DFT results

ordered AlAs0.5P0.5 (Cm)
functional: MACE-MPA-0+D3(BJ) (machine-learned potential)
incompressibility: 96 GPa

MoSeTe (P-3m1)
functional: rev-vdW-DF2
remark: doubtful
c-axis lattice parameter: 13.55 Å

FeCoPd (I4mm), (100) surface, 4.3 Å film
functional: PBEsol
N(E) within ~0.2 eV of EF: 0.989 states/eV per atom
spin polarisation near the Fermi level: -66.39 %
highest spin magnetic moment among all atomic sites: 2.995 μ_B

intermetallic Mg3Sc (Pm-3m), Li_Mg, 1 in 24
functional: PBEsol
lattice parameter a: 4.476 Å
average bond length at the dopant site (12 nearest neighbors): 3.156 Å
volume change per atom: -0.274 %